Formula; Space group; System; expt.; Theory; Remark; net magnetic moment μ [Bohr magnetons per atom]
(110) cubic MnFe surface; Pm-3m; d_slab = 5.9 Å; -; GGA-PBEsol; -; 1.67
Ni; -; (110) film, about 7 Å thick, with Pt for the outermost Ni; -; WC; -; 0.52
(11-20) trigonal GdY2N3 surface; P-3m1; d_slab = 3.4 Å; -; GGA-PBEsol; -; 1.17
CaMnBi2; P4/nmm; (100) surface, 9.0 Å film; -; r2SCAN meta-GGA; not the ground state; 0.95
Pt2Ni3; -; slab cut parallel to the (100) plane, ~8 Å slab cut parallel to the {211} planes of the cubic parent structure; -; GGA-PBE; -; 0.62
(10-10) C14 Laves phase TaCo2 surface; -; d_slab = 8.3 Å; -; GGA-PBE; -; 0.17
PdNi; R-3m; (11-20) surface, 9.3 Å film; -; GGA-PBEsol; -; 0.52
R-phase BiFeO3; -; -; BiFeO3 (perovskite): saturation moment per atom = 0.01 μB (in a saturating field, 5 K, weak ferromagnetism of canted antiferromagnet, epitaxial film, SQUID magnetometry); r2SCAN meta-GGA; not the ground state; 1.00